Calculated properties

formula & space group & system & functional & remark & E$_{form}$ [eV] \\
\hline
Zr3RuFe2 & P4/mmm & neutral Zr vacancy (8-fold site), 24-atom cell, from the pure elements & PBEsol & - & 4.06 \\
TaNb6C3N4 & Cm & neutral Nb vacancy (site 4 of 6), 42-atom cell, from the pure elements & vdW-DF & doubtful: it includes the strain energy of another functional's geometry & 3.67 \\
Y5Ge3 & Fmmm & neutral C interstitial, 32-atom cell, Y-rich & PBEsol & - & 0.32 \\
TiCu9In2 & C2/m & neutral In vacancy, 36-atom cell, from the pure elements & r2SCAN & - & 1.30 \\
orthorhombic Pt$_{2}$Cu$_{5}$Zn & Pbam, orthorhombic & neutral point defect V$_{\mathrm{Zn}}$, 32 atoms per supercell, pure elements as reference & MACE-MPA-0 (machine-learned potential) & - & 1.82 \\
tetragonal HfPt$_{9}$Zn$_{2}$ & P4/mmm, tetragonal & neutral point defect V$_{\mathrm{Pt}}$ (site 4 of 4), 24 atoms per supercell, pure elements as reference & r²SCAN+SOC & doubtful: it includes the strain energy of another functional's geometry & 1.63 \\
monoclinic HfZrCoSi$_{2}$ & C2/m, monoclinic & neutral point defect C$_{\mathrm{i}}$, 30 atoms per supercell, pure elements as reference & HSE06 & doubtful: it includes the strain energy of another functional's geometry & 0.84 \\
monoclinic ordered Sn$_{0.1875}$Ge$_{0.8125}$ & Cm, monoclinic & neutral point defect V$_{\mathrm{Ge}}$ (site 4 of 9), supercell size: 32 atoms, chemical potential limit: Sn-rich & r²SCAN+SOC & doubtful: it includes the strain energy of another functional's geometry & 2.64 \\
YIn3Te4 & R-3m & neutral In vacancy (site 1 of 2), 32-atom cell, from the pure elements & SevenNet-0 (machine-learned potential) & - & 0.48 \\
trigonal AgCu$_{3}$Al$_{2}$ & P3m1, trigonal & neutral point defect V$_{\mathrm{Cu}}$ (site 3 of 3), 54 atoms per supercell, pure elements as reference & PBEsol & - & 0.93 \\
hexagonal SrNi$_{2}$Ge & P6$_{3}$/mmc, hexagonal & neutral point defect Sr$_{\mathrm{i}}$, 32 atoms per supercell, pure elements as reference & r2SCAN & - & 3.18 \\
monoclinic RaCuB$_{2}$O$_{5}$ & C2, monoclinic & neutral point defect Cu$_{\mathrm{i}}$, 27 atoms per supercell, pure elements as reference & r²SCAN+rVV10 & - & 1.73 \\
rhombohedral InGa$_{3}$Al$_{3}$N$_{7}$ & R3m, rhombohedral & neutral point defect V$_{\mathrm{Ga}}$ (site 2 of 3), 42 atoms per supercell, pure elements as reference & PBEsol & - & 7.44 \\
orthorhombic CsKCdSn & Amm2, orthorhombic & neutral point defect Cs$_{\mathrm{i}}$, 32 atoms per supercell, pure elements as reference & r²SCAN+D3(BJ)+SOC & - & 0.63 \\
tetragonal La$_{2}$Pd$_{5}$Zn$_{2}$ & P4/mmm, tetragonal & neutral point defect Zn$_{\mathrm{i}}$, 36 atoms per supercell, pure elements as reference & SevenNet-l3i5 (machine-learned potential) & - & 0.74 \\
Zn8SeTe7 & Cm & neutral Zn vacancy (site 2 of 6), 32-atom cell, from the pure elements & rev-vdW-DF2 & doubtful: it includes the strain energy of another functional's geometry & 1.83 \\
tetragonal Ti$_{3}$Ru$_{2}$ & P4/mmm, tetragonal & neutral point defect V$_{\mathrm{Ti}}$ (site 4 of 4), supercell size: 40 atoms, chemical potential limit: Ru-rich & BEEF-vdW & doubtful: it includes the strain energy of another functional's geometry & 1.97 \\
Hf2Ta2S5Se3 & P3m1 & neutral S-on-Se antisite (site 2 of 3), 36-atom cell, from the pure elements & r²SCAN+D3(BJ) & - & -0.60 \\
monoclinic Sr$_{2}$PtI & P2$_{1}$/m, monoclinic & neutral point defect V$_{\mathrm{I}}$, 32 atoms per supercell, pure elements as reference & HSE06 & doubtful: it includes the strain energy of another functional's geometry & 3.30 \\
AuCu7Sn8 & P2/m & neutral H interstitial, 32-atom cell, from the pure elements & r2SCAN & - & 0.87 \\
tetragonal TiTaNb$_{2}$N$_{4}$ & P4mm, tetragonal & neutral point defect V$_{\mathrm{Ti}}$, 32 atoms per supercell, pure elements as reference & r²SCAN+SOC & - & 2.11 \\
tetragonal ordered CdSe$_{0.8}$Te$_{0.2}$ & I-4, tetragonal & neutral point defect V$_{\mathrm{Se}}$, 30 atoms per supercell, pure elements as reference & LDA & doubtful: it includes the strain energy of another functional's geometry & 3.09 \\
orthorhombic GeSi$_{13}$ & Imm2, orthorhombic & neutral point defect V$_{\mathrm{Si}}$ (site 6 of 7), supercell size: 70 atoms, chemical potential limit: Ge-rich & SevenNet-l3i5 (machine-learned potential) & - & 1.83 \\
rhombohedral Ti$_{3}$TaC$_{2}$ & R-3m, rhombohedral & neutral point defect Xe$_{\mathrm{i}}$, 24 atoms per supercell, pure elements as reference & HSE06 & doubtful: it includes the strain energy of another functional's geometry & 9.18 \\